a-SiO2 with a surface OH coverage of 4.1 per nm², reaction O-H* + Mo(NMe2)4 → O-Mo(NMe2)3* + HNMe2 (Mo(NMe2)4 = tetrakis(dimethylamido)molybdenum) at a full inhibitor layer of acetic acid (bound by AcOH + OH* → C2H3O2* + H2O; 3.4 per nm²), less one molecule per cell,, in-plane cell area 1.45 nm², pressure of the gas 10 Pa by transition-state theory on optB88-vdW//r²SCAN+rVV10 (remark: not checked against measurements; from a constrained structure, not a true saddle; one patch of a glass that a learned potential made; the slab has a lower form; with estimated vibrations) → Arrhenius parameter Ea for the rate constant from the adsorbed state at 250 °C 0.05 eV, decadic logarithm of the rate coefficient in s⁻¹ for reaction out of the adsorbed state at 250 °C 12.6, log10 of the reverse rate constant in s⁻¹ at 250 °C 4.8, lg of the reactive collision probability at the surface at 250 °C -1.0